Computed values

PBE0-D3(BJ)//ωB97X-D3(BJ) predicts that the electron-induced cleavage of a free Cr(C2H4)(CO)5 molecule into neutral Cr(C2H4)(CO)4, the CO⁺ fragment ion and 2 outgoing electrons (remark: not checked against measurements) has a thermodynamic energy threshold E_thr at 0 K of 15.45 eV.

rev-vdW-DF2 gives Al(CH3)3* ⟶ Al(CH3)2* + CH3* on Al/Rh-terminated RhAl(110) with an F areal density of 11.9 atoms per nm² (1.01 nm² cell) (remark: this method missed its lab check on clean surfaces' barriers; the layer has a lower arrangement that the search missed; the saddle has no imaginary mode on a rigid slab; the surface itself rearranges; counts from the reactant's rearranged layer; may include a further rebuilding of the surface; it binds differently on the clean surface; the clean surface's value is doubtful) a transition-state destabilisation relative to the clean surface, both energies referenced to the gas (positive = less stable) of -0.39 eV.

optB86b-vdW on r2SCAN geometries predicts that Nb on the Ir site (Nb_Ir) in orthorhombic IrSi in Pnma, #62 (remark: not checked against measurements) has a solution energy of Nb relative to bulk Nb and bulk Ir of 0.72 eV.

HSE06 on r2SCAN geometries predicts that an O atom (bonded to 3 Ga; 3.29 Å from the defect) at an O vacancy (charge +2; the missing O was bonded to 1 In and 2 Ga; nearest metals In at 2.3 Å, Ga at 2.5 Å, Ga at 2.9 Å, Ga at 3.1 Å and Ga at 3.3 Å) in amorphous In-Ga mixed oxide with a molar In-to-Ga ratio of 1:5 (remark: such values missed their lab check; a learned potential made the glass; includes a lasting rearrangement of the glass) has a ¹⁷O quadrupolar coupling constant C_Q of 5.61 MHz.

r2SCAN gives a hydroxyl's O at an O vacancy holding two H (charge +2) in amorphous InGaZnO4 (cooled at 3 K/ps) (remark: such values missed their lab check; a learned potential made the glass; some sites include a lasting rearrangement of the glass) a mean absolute nuclear quadrupole coupling constant C_Q of oxygen-17 across 8 sites of 5.12 MHz, a smallest magnitude of C_Q = e²qQ/h for ¹⁷O among 8 sites of 2.78 MHz, a maximum absolute nuclear quadrupole coupling constant C_Q of oxygen-17 among 8 sites of 6.85 MHz and a spread (1 s.d.) in the absolute value of the nuclear quadrupole coupling constant C_Q of ¹⁷O among 8 sites of 1.23 MHz.

DD-RSH-CAM predicts that Cr on the Mg site (Cr_Mg) in cubic Mg3CdTe4 in P-43m, #215 (an ordered alloy) (remark: this method missed its lab check on levels) has a photoluminescence linewidth at 300 K for recombination of a valence-band hole with the defect in charge state -1 of 0.25 eV.

PBEsol on r2SCAN geometries predicts that an added W atom in a-SiN:H (H content 20 at.%) (mean over cells' lowest sites) (remark: not checked against measurements; the glass is a bond-switching model; this method may prefer other sites; the guest binds to a flaw of the glass in some cells; inside a band) has a (+4/+2) level relative to the valence band maximum of -0.22 eV.

TASK on r2SCAN+rVV10 geometries gives sulfur-doped 2H-MoSe2 (P63/mmc) at a doping concentration of 2.0×10²¹ cm⁻³ (6.25% of Se sites) (bulk layered crystal, periodic array of neutral dopants, at the undoped r2SCAN+rVV10 lattice, no spin-orbit coupling) (remark: not checked against measurements; other states lie between the host-like edges) a calculated energy gap between the highest occupied and lowest unoccupied bands of the doped cell on the k-point mesh of 1.124 eV.